scission of surface-bound Ni(CO)4 into surface-bound Ni(CO)3 and CO on the Ni/Si termination of NiSi(111) was studied in rev-vdW-DF2 (remark: this method puts whole depositions too far uphill), where its reaction energy (each species adsorbed separately) equals -0.69 eV.
Within r²SCAN, a Zn atom (bonded to 5 O; to 4 O without the defect; 2.70 Å from the defect) at interstitial H (charge -1; as a hydroxyl; nearest metals In at 2.5 Å, Zn at 2.7 Å, Zn at 2.7 Å, Zn at 2.7 Å and Zn at 2.7 Å) in a-In–Ga–Zn–O with cation ratio In:Ga:Zn = 1:1:4 (remark: such values missed their lab check; a learned potential made the glass; metals trap two of the electrons, and in HSE06 such forms are almost never as stable as charge +1; includes a lasting rearrangement of the glass) is found to have a quadrupole coupling C_Q of ⁶⁷Zn of -13.7 MHz and a field-gradient asymmetry η of 0.48.